Calculated properties

Ti6InBi [Pm-3, no. 200] / PBEsol / polycrystalline Poisson's ratio ν (Hill average) 0.376 / polycrystalline longitudinal elastic wave velocity vl 4.729 km/s / shear sound speed (polycrystalline) 2.105 km/s / Debye temperature from elastic constants 271.4 K
NbIrCoAl [F-43m] / HSE06 / polycrystalline Poisson's ratio ν (Hill average) 0.298 / polycrystalline longitudinal elastic wave velocity vl 5.807 km/s / shear sound speed (polycrystalline) 3.113 km/s / Debye temperature from elastic constants 425.8 K